{"formula": "trigonal Zr5Te6", "sg": "P-3m1", "case": "iodine incorporated on the tellurium sublattice (site 1 of 3), 1 in 18", "xc": "r²SCAN", "substitution energy [eV]": 0.71}
{"formula": "tetragonal Ga2PdCaGe", "sg": "I4mm", "xc": "r2SCAN+SOC", "density of states within about 0.2 eV of the Fermi level [states/eV per atom]": 0.293}
{"formula": "rhombohedral GaSb", "sg": "R-3m", "case": "neutral antimony monovacancy, 28-atom cell, Ga-rich", "xc": "optPBE-vdW", "defect formation energy [eV]": 1.73}
{"formula": "monoclinic ZnCdS2", "sg": "Cm", "case": "(010) surface plane, 5.9 Å film", "xc": "PET-MAD-S 1.6 (machine-learned potential)", "surface energy [J/m²]": 0.52}